First-principles data

[r2SCAN] GaHg2NaTe4 (#121): formation energy = -0.4 eV/atom
[PET-OMAD-S (machine-learned potential)] In2NP (#31): formation energy = 0.0 eV/atom